Computed values

Crystal & Symmetry & Case & Method & Remark & Result & experimental value \\
\hline
AlGa₂In₃N₆ & P3m1 & - & GFN1-xTB (tight binding) & without LO-TO splitting & highest-frequency Γ mode without LO–TO splitting 532 1/cm & - \\
HgMg3S2Se2 & P3m1 & - & DFT-LDA & - & ΔH_f -1.0 eV/atom & - \\
VGeSi & F222 & - & r2SCAN meta-GGA & - & ρ 6.223 g/cc; average nearest-neighbour interatomic distance 2.501 angstrom; a-axis lattice constant 4.638 angstrom; cell parameter along the b axis 8.232 angstrom; cell length c 8.480 angstrom; mean V-site bond distance (CN = 10) 2.636 angstrom & - \\
YAlN2 & P4/mmm & - & MACE-MPA-0 (machine-learned potential) & - & volume 12 Å³ per atom & - \\
Ca₂OsCuO₆ & Fm3̄m & fixed LiOsCa₂O₆ cell & rVV10 & - & magnetization M 0.3 Bohr magnetons per atom & - \\
In3V2As3 & R32 & - & DFT (PBE) & doubtful: it includes the strain energy of another functional's geometry & ΔH_f 0.2 eV/atom & - \\
Cd4Zn2SSe5 & P3m1 & - & r2SCAN meta-GGA & - & m_e* 0.11 m₀ & - \\
MoW₂Si₆ & C222 & under biaxial strain of -1% in the (010) plane & PET-MAD-S 1.6 (machine-learned potential) & - & volume 13 Å³ per atom & - \\
MoNbSSe₃ & P3m1 & - & GFN1-xTB (tight binding) & doubtful: it relaxed to a cell whose proportions differ from the given one's by over 8% & volume 18 Å³ per atom & - \\
SiGe & R3̄m & - & PET-OMAD-S (machine-learned potential) & - & volume 21 Å³ per atom & - \\
Mg₈Se₂Te₃S₃ & Pm & - & DFT (PBE) & - & ΔH_f -1.1 eV/atom & - \\
FePTe₃ & - & two-dimensional (2D) nanosheet, uniaxial strain ε_yy = +2%, y in-plane and ⊥ shortest lattice vector & DFT (PBEsol) & - & E_strain 3.040 meV per atom; uniaxial stress (tension positive) 1.289 N/m & - \\
Zn₃MgO₄ & P4̄3m & - & DFT (PBE) & - & volume 12 Å³ per atom & - \\
NbNaN₂ & R3̄m & under biaxial strain of +3% in the (0001) plane & DFT (PBEsol) & - & volume 12 Å³ per atom & - \\
nickel oxide (NiO) & Cmce & fixed SnO cell & r²SCAN+rVV10 & - & magnetization M 1.0 Bohr magnetons per atom & - \\
SnPbO₂ & Cmc2₁ & at 3 gigapascals & rVV10 & doubtful: the k-points may have missed a band edge, or a crossing of bands & m_e* 0.24 m₀ & - \\
Al2SeS & P-6m2 & -2.25% biaxial strain in the (0001) plane & vdW-DF & - & calculated E_g 1.7 eV & - \\
SnSi₃C₄ & P3m1 & under biaxial strain of +2% in the (0001) plane & DFT (PBE) & - & E_strain 13.19 meV per atom; mean biaxial stress (tension positive) 8.536 GPa & - \\
NiIrW₂ & Pmmm & fixed W₂CoNi cell & DFT (PBE) & - & calculated E_g 0.0 eV & - \\
TaVCN & P4/mmm & - & PET-MAD-S 1.6 (machine-learned potential) & - & G_VRH 129.7 GPa; modulus of elasticity (Hill average) 338.5 GPa; C11 466.7 GPa; C12 317.4 GPa; C13 106.0 GPa; C33 614.4 GPa & - \\
8H-silicon carbide & P6₃mc & under biaxial strain of +0.75% in the (0001) plane & DFT (PBE) & - & m_e* 0.39 m₀ & unstrained SiC (alpha, wurtzite, P63mc): electron mass = 0.6 m_e (300 K) \\
Ga₂Y₃N₅ & R3̄m & - & MACE-MPA-0 (machine-learned potential) & - & C11 251.6 GPa; C12 125.3 GPa; C13 85.94 GPa; C33 332.3 GPa; C44 41.47 GPa & - \\
NbW₂Hf₂N₅ & Cm & fixed Hf₂Ti₂NbN₅ cell & r2SCAN meta-GGA & - & calculated E_g 0.0 eV & - \\
arsenic telluride (As₂Te₃) & C2/m & - & r²SCAN+D4 & - & G_VRH 17.76 GPa; modulus of elasticity (Hill average) 43.01 GPa; isotropic Poisson ratio (VRH) 0.211 & - \\